Computed values

[DFT (r2SCAN)] AlZn on amorphous HfO2 (remark: a learned potential made the glass; this method failed a lab check: effective work function on HfO₂): effective work function = 3.46 eV
[r²SCAN+rVV10] copper (100)/barium trisulfide (100), lattice match 3: shortest distance across = 2.21 Å, interface dipole = 0.133 eV